DFT results

Calculations on dissociative electron attachment to gas-phase GeBr₂I yielding I⁻ and GeBr₂ with CCSD(T)//ωB97X-D3(BJ) (remark: not checked against measurements) yield a 0 K thermochemical threshold energy of -2.13 eV.
Calculations on the gas-phase dissociative electron attachment e⁻ + WCl5(PMe3) → WCl4(PMe3)⁻ + Cl with ωB97M-V//ωB97X-D3(BJ) (remark: not checked against measurements; far from the other functionals) yield a 0 K thermochemical threshold energy of 0.38 eV.
With ωB97M-V//ωB97X-D3(BJ), we obtain for dissociative ionization of gas-phase SiHFCl₂ by electron impact to give SiHCl₂⁺ + F + 2e⁻ (remark: not checked against measurements) a 0 K thermochemical threshold energy of 14.35 eV.
Calculations on the gas-phase ion-pair formation e⁻ + Mo(C4H6) → Mo⁻ + 1,3-C4H6⁺ + e⁻ (ligand: butadiene) with CCSD(T)//ωB97X-D3(BJ) (remark: not checked against measurements; some of this molecule's thresholds have a large triples correction; a ground state's spin is unsure) yield a 0 K thermochemical threshold energy of 9.49 eV.
Calculations on the gas-phase dissociative ionization e⁻ + ZrMe4 → ZrMe3⁺ + CH3 + 2 e⁻ with B2GP-PLYP-D3(BJ)//ωB97X-D3(BJ) (remark: not checked against measurements) yield a 0 K thermochemical threshold energy of 9.46 eV.
Calculations on the gas-phase electron-impact dissociative ionization IBr + e⁻ → Br⁺ + I + 2e⁻ with B2GP-PLYP-D3(BJ)//ωB97X-D3(BJ) (remark: not checked against measurements) yield a 0 K thermochemical threshold energy of 13.32 eV.
With ωB97M-V//ωB97X-D3(BJ), we obtain for the gas-phase reaction e + Te(SiH₃) → Te⁺ + SiH₃ + 2e (remark: not checked against measurements) a 0 K thermochemical threshold energy of 11.68 eV.
With ωB97M-V//ωB97X-D3(BJ), we obtain for the gas-phase dissociative electron attachment e⁻ + HfI(NMe2)3 → Hf(NMe2)3⁻ + I (remark: not checked against measurements) a 0 K thermochemical threshold energy of 4.14 eV.